crystal, case, theory, remark, result
HfSSe (S-Hf-Se from the bottom) on HfSe2 bilayer in AbC BcA stacking, "sites lettered from the bottom, anions in capitals, strained to a common lattice", r2SCAN+rVV10, not checked against measurements, total energy referenced to the AbC AbC stacking order 21.36 meV per unit cell; distance from the top atomic plane of the lower layer to the bottom atomic plane of the upper layer 3.208 angstrom; dipole potential step (upper vacuum relative to lower vacuum) -90.1 mV; wavenumber of the rigid-layer shear mode 9.5 1/cm; rigid-layer breathing mode frequency 26.6 1/cm; bottom-to-top interlayer electron transfer Δn 0.74 ×10¹² cm⁻²
bilayer of SnSSe (S-Sn-Se from the bottom) in AbC BcA stacking, "sites lettered from the bottom, anions in capitals", DFT-LDA, not checked against measurements, total energy referenced to the AbC AbC stacking order 35.03 meV per unit cell; distance from the top atomic plane of the lower layer to the bottom atomic plane of the upper layer 2.941 angstrom; dipole potential step (upper vacuum relative to lower vacuum) 536.6 mV; wavenumber of the rigid-layer shear mode 14.7 1/cm; rigid-layer breathing mode frequency 29.1 1/cm
ZrSSe (S-Zr-Se from the bottom) on SnSe2 bilayer in AbC BcA stacking, "sites lettered from the bottom, anions in capitals, strained to a common lattice", HSE06-D3(BJ) on r2SCAN+rVV10 geometries, "not checked against measurements; sensitive to the layer spacing, which this method didn't relax", total energy referenced to the AbC AbC stacking order 22.08 meV per unit cell
"HfSSe over HfS2 (S, Hf and Se planes from the bottom up) at the AbC AbC/AbC BcA midpoint stacking", "sites lettered from the bottom, anions in capitals, strained to a common lattice", optB86b-vdW, not checked against measurements; sensitive to the choice of valence shells, total energy referenced to the AbC AbC stacking order 25.38 meV per unit cell; distance from the top atomic plane of the lower layer to the bottom atomic plane of the upper layer 3.110 angstrom
"ZrSSe over ZrSe2 (Se, Zr and S planes from the bottom up) at the AbC AbC/AbC BcA midpoint stacking", "sites lettered from the bottom, anions in capitals, strained to a common lattice", r2SCAN+rVV10, not checked against measurements, total energy referenced to the AbC AbC stacking order 28.13 meV per unit cell; distance from the top atomic plane of the lower layer to the bottom atomic plane of the upper layer 3.252 angstrom; dipole potential step (upper vacuum relative to lower vacuum) 84.1 mV